rev-vdW-DF2 gives MoHO2F(ads) → MoO2F(ads) + H(ads) on the Mo(110) surface a Mo-H separation at the saddle point for the dissociating bond of 2.83 Å, a magnitude of the imaginary vibrational wavenumber at the saddle point, slab kept rigid of 627 cm⁻¹, a net charge on the adsorbate at the saddle point (Bader partitioning) of -2.15 e and a ZPE correction to Ea,fwd of -0.05 eV.